compound, space group, system, theory, remark, result
Sc2SSe2, R3m, -, r2SCAN+D3(BJ), -, effective mass of electrons 0.71 m_0
PbZn4Se5, I4/mmm, -, PBEsol, -, volume per atom 21 Å^3/atom
NaOsBr6, R-3m, P = 1 GPa, HSE06, -, calculated band gap 1.0 eV
Rb2FeBr5, I4mm, -, TM, not the ground state, largest atomic spin magnetic moment 3.773 Bohr magnetons
Fe9O10, P-1, -, PBEsol, not the ground state, volume per atom 10 Å^3/atom
Ni2Pd4Cu3Al3, P3m1, -, r2SCAN, -, volume per atom 13 Å^3/atom
AgZn5, Cmmm, -, PBEsol+D3(BJ), -, "near-Fermi-level density of states (DOS, window half-width ≈ 0.2 eV) 0.293 states/eV per atom"
TiSn3O8, Immm, (001)-plane biaxial strain: +1%, PBEsol, -, effective mass of electrons 0.34 m_0